DFT results

At the r2SCAN level, GeMg4Ru2Si (P-6m2, hexagonal) shows a volume per atom of 17.1 A^3/atom.
According to r2SCAN, BaCoGaMg2 (P4/mmm, tetragonal) has a volume per atom of 23.7 A^3/atom.
At the r²SCAN+rVV10 level, MnSiSr (P4/nmm, tetragonal) shows a volume per atom of 23.1 A^3/atom.
According to r2SCAN, CdF5Rh (C2/c, monoclinic) has a volume per atom of 14.3 A^3/atom.